{"compound": "ScAl7N8", "space_group": "Cm", "system": "Nb on Al's site, an ordered alloy, on the 2a site with 4 N neighbours at a mean 1.91 Å, in the growth that favours it most, with chemical potentials relative to the elements of -0.39 eV for Nb and -0.51 eV for Al", "method": "r2SCAN with HSE06 band edges", "remark": "the host itself is unstable; the chemical potentials are unsure; not checked against measurements", "charge-state +2 formation energy (E_F at the VB maximum) [eV]": -3.10, "charge-state +1 formation energy (E_F at the VB maximum) [eV]": -0.14, "charge-state 0 formation energy (E_F at the VB maximum) [eV]": 3.40, "charge-state -1 formation energy (E_F at the VB maximum) [eV]": 8.21, "charge-state -2 formation energy (E_F at the VB maximum) [eV]": 13.55, "defect formation energy E^f for a mid-gap Fermi level [eV]": 2.25}
{"compound": "2H-molybdenum diselenide", "system": "Cu substituting for Mo (Cu(Mo)), under the most favourable growth conditions for the dopant, Δμ_Cu = -0.31 eV and Δμ_Mo = -2.13 eV relative to the elemental phases", "method": "r2SCAN+rVV10 with HSE06 band edges", "remark": "not checked against measurements", "charge-state +1 formation energy (E_F at the VB maximum) [eV]": 3.10, "charge-state 0 formation energy (E_F at the VB maximum) [eV]": 3.17, "charge-state -1 formation energy (E_F at the VB maximum) [eV]": 3.71, "charge-state -2 formation energy (E_F at the VB maximum) [eV]": 4.76, "charge-state -3 formation energy (E_F at the VB maximum) [eV]": 6.26, "defect formation energy E^f for a mid-gap Fermi level [eV]": 3.01}